Computed values

Si(100)-(2×1) with every dimer capped by one OH and one H, the OH groups aligned on one side of the row, Si atom (in F2Si; bonded to 2 F, and to O and Si of the surface) of reacted SiF2 (turned into F2HOSi (with OH from the slab, on Si)), surface coverage 0.85 nm⁻² | PBEsol ΔSCF on r2SCAN+rVV10 geometries (remark: its lab check passed, but had no case like this; the surface is metastable, as it has a lower form; other products may be lower) | core-level Si 2p3/2 binding energy (from the vacuum level of the adsorbate-free surface, calibrated to one measured line) 106.58 eV | core-level Si 2p3/2 binding-energy shift (relative to the substrate's own line) 2.87 eV